compound, system, method, remark, result
aqueous Si–N hydrolysis of the Si(OH)3-NHSiH3 cluster model of SiN_x with water as the attacking species, "no further explicit waters, etchant at 1 mol/L, direct path with no adduct", ωB97M-V/SMD//B3LYP-D4, this method missed its lab check, electronic energy of the reactant complex relative to the isolated reactants -18.5 kJ mol⁻¹; electronic energy of the transition state relative to the separated reactants (Si-O forms and Si-N breaks) 89.8 kJ/mol; Eel(product complex) − Eel(separated reactants) -49.7 kJ mol⁻¹
reaction Ru(dmpd)2* → Ru(dmpd)* + dmpd* on Ru(0001) precovered with 5.0 H per nm², "1.59 nm² cell, dmpd: 2,4-dimethylpentadienyl", r²SCAN+rVV10//rev-vdW-DF2, "the same calculation in rev-vdW-DF2 missed its lab check on clean surfaces' barriers; the barrier may be far too high, as the path may not begin at the reactant's lowest pose; the search may have missed a lower arrangement of the layer; any barrier to entering the layer is left out; DFT didn't follow the whole path; the saddle is mainly another motion than the bond's breaking", transition-state energy relative to the gas-phase reactant -0.85 eV
parallel bilayer of Bi2Se3 in AbCaB CaBcA stacking, "sites lettered from the bottom, anions in capitals", rev-vdW-DF2, not checked against measurements, interlayer shear phonon frequency with the layers treated as rigid 14.9 cm⁻¹; interlayer breathing mode of rigid layers 19.4 cm⁻¹
amorphous In-Zn-O with In:Zn = 2:1, "O atom (neighbours Zn at 2.03 Å (which has 4 O), Zn at 2.08 Å (4 O), In at 2.09 Å (5 O), In at 2.17 Å (5 O); 3.36 Å from the defect) at an O vacancy (charge +2; the missing O was bonded to 3 In; nearest metals In at 2.0 Å, In at 2.3 Å, Zn at 3.3 Å, In at 3.3 Å and In at 3.6 Å)", LAK ΔSCF on r²SCAN geometries, "not checked against measurements; a learned potential made the glass; the structure isn't a minimum in HSE06; includes a lasting rearrangement of the glass; without the cell's charged background, about 0.2 eV higher per unit of positive charge", O 1s binding energy relative to the average for oxygen in the defect-free film -0.13 eV